{"formula": "GeNiPtSi", "sg": "Pmc21, #26", "case": "(010) face, 6.0 Å slab", "xc": "revPBE", "WF [eV]": 4.4}
{"formula": "AlB2", "case": "(10-11) slab, thickness ~12 Å, Mn replacing the outermost Al atoms", "xc": "GGA-PBEsol", "WF [eV]": 4.8}
{"formula": "IrMo", "sg": "P-6m2, #187", "case": "(11-20) face, 5.5 Å slab", "xc": "PW91", "WF [eV]": 4.2}
{"formula": "CoINiSb", "sg": "P3m1, #156", "case": "(11-20) face, 5.9 Å slab", "xc": "GGA-PBE", "WF [eV]": 4.2}
{"formula": "In2Sr", "case": "(10-10) slab, thickness ~9 Å, Hg replacing the outermost In atoms", "xc": "GGA-PBE", "WF [eV]": 2.6}
{"formula": "AsBrCoZn", "sg": "R3m, #160", "case": "(11-20) face, 5.3 Å slab", "xc": "GGA-PBEsol", "WF [eV]": 4.8}
{"formula": "Pt", "case": "(111) slab, thickness ~9 Å, Ir replacing the outermost Pt atoms", "xc": "rSCAN", "WF [eV]": 5.8}
{"formula": "NbTi", "sg": "I41/amd, #141", "case": "(110) face, 9.1 Å slab", "xc": "GGA-PBEsol", "WF [eV]": 4.6}
{"formula": "hcp Al", "sg": "P63/mmc, #194", "case": "(10-10) face, 19.7 Å slab", "xc": "GGA-PBEsol", "WF [eV]": 4.1, "observed": "Al (Fm-3m): work function 4.41 eV"}
{"formula": "AgInNi", "sg": "P3m1, #156", "case": "(11-20) face, 4.4 Å slab", "xc": "r²SCAN", "WF [eV]": 4.4}
{"formula": "Fe2SSe", "sg": "P4mm", "case": "sheet, 3 layers", "xc": "rev-vdW-DF2", "remark": "doubtful", "WF [eV]": 4.6}
{"formula": "SiTa2", "sg": "I4/mcm, #140", "case": "(101) face, 7.9 Å slab", "xc": "GGA-PBE", "WF [eV]": 4.0}
{"formula": "gray antimony (Sb)", "case": "(11-20) face, 15.1 Å slab", "xc": "GGA-PBEsol", "WF [eV]": 4.4, "observed": "Sb (A7, R-3m): work function 4.56 eV (photoelectric)"}
{"formula": "BaGa2Zn2", "sg": "P4/nmm, #129", "case": "(100) face, 4.5 Å slab", "xc": "GGA-PBE", "WF [eV]": 3.1}
{"formula": "AgLi", "case": "(110) slab, thickness ~11 Å, Y replacing the outermost Li atoms", "xc": "r²SCAN", "WF [eV]": 3.0}
{"formula": "LiPd", "sg": "P-6m2, #187", "case": "(11-20) face, 6.9 Å slab", "xc": "GGA-PBEsol", "WF [eV]": 3.5}